Computed values

crystal & symmetry & method & result \\
\hline
Li$_2$Ba$_3$PaO$_6$ & P$\bar{3}$m1 & r2SCAN & interband ε2 (3 eV) 0.73; interband ε2 (5 eV) 1.4 \\
La$_2$Zn$_{15}$In$_2$ & R$\bar{3}$m & r2SCAN & interband ε2 (0.5 eV) 60; interband ε2 (0.75 eV) 48; interband ε2 (1 eV) 49; interband ε2 (1.25 eV) 47; interband ε2 (1.5 eV) 48; interband ε2 (2 eV) 42 \\
Ta$_2$V$_3$Si & P6$_3$/mmc & r2SCAN & interband ε2 (3 eV) 18; interband ε2 (5 eV) 11 \\
ZrCuZn & P-6m2 & r2SCAN & interband ε2 (3 eV) 10; interband ε2 (5 eV) 8.6 \\
TaFe$_3$B$_2$ & P6/mmm & r2SCAN & interband ε2 (0.5 eV) 79; interband ε2 (0.75 eV) 83; interband ε2 (1 eV) 57; interband ε2 (1.25 eV) 43; interband ε2 (1.5 eV) 31; interband ε2 (2 eV) 19 \\
SrVCoAs$_2$ & I$\bar{4}$m2 & r2SCAN & interband ε2 (0.5 eV) 11; interband ε2 (0.75 eV) 5.3; interband ε2 (1 eV) 10; interband ε2 (1.25 eV) 12; interband ε2 (1.5 eV) 12; interband ε2 (2 eV) 9.9 \\
Sr2Ir3PdSb4 & P-4m2 & r2SCAN & interband ε2 (3 eV) 6.9; interband ε2 (5 eV) 7.5 \\
Cu4Au3Ga2 & C2/m & r2SCAN & interband ε2 (3 eV) 9.6; interband ε2 (5 eV) 5.6 \\
Ti3NbMn & C2/m & r2SCAN & interband ε2 (0.5 eV) 85; interband ε2 (0.75 eV) 66; interband ε2 (1 eV) 50; interband ε2 (1.25 eV) 37; interband ε2 (1.5 eV) 32; interband ε2 (2 eV) 29 \\
EuPdPt & Imma & r2SCAN & interband ε2 (0.5 eV) 52; interband ε2 (0.75 eV) 39; interband ε2 (1 eV) 30; interband ε2 (1.25 eV) 23; interband ε2 (1.5 eV) 26; interband ε2 (2 eV) 25 \\
CaMg$_3$Ga & P2$_1$/m & r2SCAN & interband ε2 (3 eV) 8.1; interband ε2 (5 eV) 2.8 \\
Ca$_2$TaPt$_3$Si$_4$ & P$\bar{4}$m2 & r2SCAN & interband ε2 (3 eV) 9.3; interband ε2 (5 eV) 8.2 \\
LaScPd2Si2 & P-3m1 & r2SCAN & interband ε2 (0.5 eV) 22; interband ε2 (0.75 eV) 24; interband ε2 (1 eV) 19; interband ε2 (1.25 eV) 14; interband ε2 (1.5 eV) 11; interband ε2 (2 eV) 12 \\
Ga$_5$Al$_7$ & C2/m & r2SCAN & interband ε2 (0.5 eV) 344; interband ε2 (0.75 eV) 182; interband ε2 (1 eV) 90; interband ε2 (1.25 eV) 52; interband ε2 (1.5 eV) 30; interband ε2 (2 eV) 13 \\
Ir$_5$ZnAl$_4$ & P4/mmm & r2SCAN & interband ε2 (0.5 eV) 43; interband ε2 (0.75 eV) 21; interband ε2 (1 eV) 15; interband ε2 (1.25 eV) 19; interband ε2 (1.5 eV) 19; interband ε2 (2 eV) 15 \\
Y3Ni7Si4 & C2/m & r2SCAN & interband ε2 (3 eV) 11; interband ε2 (5 eV) 7.4 \\
LaAg$_4$Zn$_8$ & I4/mmm & r2SCAN & interband ε2 (0.5 eV) 168; interband ε2 (0.75 eV) 73; interband ε2 (1 eV) 36; interband ε2 (1.25 eV) 22; interband ε2 (1.5 eV) 18; interband ε2 (2 eV) 16 \\
NbNiAu & P-6m2 & r2SCAN & interband ε2 (0.5 eV) 30; interband ε2 (0.75 eV) 27; interband ε2 (1 eV) 24; interband ε2 (1.25 eV) 21; interband ε2 (1.5 eV) 25; interband ε2 (2 eV) 36 \\
SrPd$_4$In$_2$ & I4/mcm & r2SCAN & interband ε2 (0.5 eV) 52; interband ε2 (0.75 eV) 28; interband ε2 (1 eV) 24; interband ε2 (1.25 eV) 21; interband ε2 (1.5 eV) 16; interband ε2 (2 eV) 13 \\
Sc6PdAs2Se3 & C2/m & r2SCAN & interband ε2 (0.5 eV) 52; interband ε2 (0.75 eV) 34; interband ε2 (1 eV) 19; interband ε2 (1.25 eV) 11; interband ε2 (1.5 eV) 7.6; interband ε2 (2 eV) 5.9 \\
Ta$_4$NbRu & Cmmm & r2SCAN & interband ε2 (0.5 eV) 82; interband ε2 (0.75 eV) 47; interband ε2 (1 eV) 35; interband ε2 (1.25 eV) 36; interband ε2 (1.5 eV) 32; interband ε2 (2 eV) 31 \\
La$_2$Pd$_9$Al & Cmmm & r2SCAN & interband ε2 (0.5 eV) 44; interband ε2 (0.75 eV) 34; interband ε2 (1 eV) 37; interband ε2 (1.25 eV) 36; interband ε2 (1.5 eV) 31; interband ε2 (2 eV) 23 \\
La5In3O & I4/mcm & r2SCAN & interband ε2 (3 eV) 7.3; interband ε2 (5 eV) 6.5 \\
Y$_4$RuAg & F$\bar{4}$3m & r2SCAN & interband ε2 (0.5 eV) 59; interband ε2 (0.75 eV) 34; interband ε2 (1 eV) 38; interband ε2 (1.25 eV) 30; interband ε2 (1.5 eV) 24; interband ε2 (2 eV) 24 \\
Au$_3$Bi & R$\bar{3}$m & r2SCAN & interband ε2 (0.5 eV) 64; interband ε2 (0.75 eV) 45; interband ε2 (1 eV) 34; interband ε2 (1.25 eV) 38; interband ε2 (1.5 eV) 35; interband ε2 (2 eV) 29 \\
Ba$_3$Cu$_2$Zn$_2$As$_4$ & P$\bar{3}$m1 & r²SCAN+rVV10 & interband ε2 (3 eV) 9.4; interband ε2 (5 eV) 9.2 \\
YCu$_2$GeSi & I4mm & r2SCAN & interband ε2 (0.5 eV) 23; interband ε2 (0.75 eV) 22; interband ε2 (1 eV) 22; interband ε2 (1.25 eV) 23; interband ε2 (1.5 eV) 24; interband ε2 (2 eV) 17 \\
EuAl$_2$ & Fd$\bar{3}$m & r2SCAN & interband ε2 (3 eV) 13; interband ε2 (5 eV) 6.4 \\
Sc$_4$ZrRu$_5$ & P4/mmm & r2SCAN & interband ε2 (0.5 eV) 30; interband ε2 (0.75 eV) 14; interband ε2 (1 eV) 5.4; interband ε2 (1.25 eV) 3.4; interband ε2 (1.5 eV) 7.8; interband ε2 (2 eV) 13 \\
PtAsO4 & I41md & r2SCAN & interband ε2 (0.5 eV) 27; interband ε2 (0.75 eV) 16; interband ε2 (1 eV) 12; interband ε2 (1.25 eV) 10; interband ε2 (1.5 eV) 5.6; interband ε2 (2 eV) 7.8 \\
MgRu$_3$Si$_2$ & P4/mmm & r2SCAN & interband ε2 (0.5 eV) 23; interband ε2 (0.75 eV) 23; interband ε2 (1 eV) 11; interband ε2 (1.25 eV) 11; interband ε2 (1.5 eV) 8.3; interband ε2 (2 eV) 7.9 \\
Zr$_3$Ga$_2$ & P4/mbm & r2SCAN & interband ε2 (0.5 eV) 92; interband ε2 (0.75 eV) 64; interband ε2 (1 eV) 33; interband ε2 (1.25 eV) 24; interband ε2 (1.5 eV) 19; interband ε2 (2 eV) 11 \\